Simulation summary

r²SCAN+rVV10 gives thallium(III) chloride (#139) a net magnetization of 0.00 μB/atom.
r²SCAN, of the electrons alone, at long wavelengths predicts that molybdenum trioxide (#63) has a n_max − n_min of 0.516 and a refractive index n of 2.277. In the lab, MoO3 (Pnma) shows a refractive index of 2.3.
r²SCAN+rVV10 predicts that GeNaNbO5 (#14) has an E_f of -2.44 eV atom⁻¹.
r²SCAN predicts that Ba3Pt3Si (barium platinum silicide) (#189) has an E_f of -0.74 eV atom⁻¹.
DD-r²SCANH with spin-orbit coupling predicts that tantalum oxyphosphate (#33) has a calculated energy gap of 6.11 eV.
r²SCAN+rVV10, for the best-conducting or the mean polarisation gives Ti4O7 (C2/m) a lowest plasmon energy (best-conducting or mean polarization) of 2.22 eV.
r²SCAN predicts that Li6MoN4 (lithium molybdenum nitride) (#137) has a cell volume per atom of 9.8 Å3/atom.
r²SCAN+rVV10 gives Ba2N3 (P-1) an E_f of -0.69 eV atom⁻¹.